First-principles data

crystal, symmetry, functional, remark, result
"GaP0.125As0.875/Ge0.875Si0.125 interface, pseudomorphic on GaAs0.25P0.75(110)", -, HSE06+SOC, -, VBO (first layer − the second layer) -0.559 eV; calculated band gap of the first layer 1.48 eV; calculated band gap of the second layer 0.561 eV
CaMg5As4, #164, r²SCAN, -, formation energy from the elements -0.95 eV atom⁻¹
"GaN/In0.25Al0.625Ga0.125N interface, pseudomorphic on GaN(10−10)", -, HSE06+SOC, -, calculated band gap of the first layer 3.22 eV; calculated band gap of the second layer 3.35 eV
cubic SrTiO3(100)/tetragonal BaO2(001), -, r²SCAN+rVV10 with HSE06 band edges, -, VBO (film − the substrate) -0.613 eV; CBO (film − the substrate) -1.13 eV
"hexagonal Zr(10-10)/HfO2(010) (Pbca), fit 3", -, r²SCAN+rVV10 with HSE06 band edges, this method failed a lab check: a barrier's change between two metals on one substrate, Schottky barrier Φn 1.21 eV; Schottky barrier Φp 4.80 eV
"tetragonal MoSi2(001)/hexagonal Mg(0001) interface, fit 3", -, r²SCAN+rVV10, -, interface separation energy 2.09 J/m^2; shortest film–substrate distance 2.57 Å; junction contact potential 0.778 eV
tetragonal Bi2O2Se(101)/hexagonal BaAgP(0001), -, r²SCAN+rVV10 with HSE06 band edges, -, VBO (film − the substrate) -1.74 eV; CBO (film − the substrate) -1.53 eV
tetragonal SnO2(100)/trigonal SiO2(10-10) interface, -, r²SCAN+rVV10, -, shortest film–substrate distance 1.65 Å